Compound & System & Method & Remark & Result \\
\hline
Cu adatom on Al-terminated D513 Cu2Al3(0001) & outermost atoms shifted to the lowest-energy configuration found without enlarging the as-cut cell & DFT-PBEsol & the same calculation in r2SCAN missed its lab check on pure metals' adatoms; this form of the face wouldn't be stable in equilibrium & migration barrier 1.22 eV \\
acid dissociation [Ce(H$_3$SiO$_4$)(H$_2$O)$_7$]²⁺ ⇌ [Ce(H$_3$SiO$_4$)(OH)(H$_2$O)$_6$]⁺ + H⁺ in water & ligand, in any protonation state: silicate & r2SCAN-D4/SMD//B3LYP-D4 with 12 explicit outer waters & the same calculation in ωB97M-V/SMD missed its lab check; the method's mean absolute error on like measurements is 2.6 log units; Ce's f orbital was held fixed, which can move it by several kJ/mol & pK_a at 25 °C 8.4 \\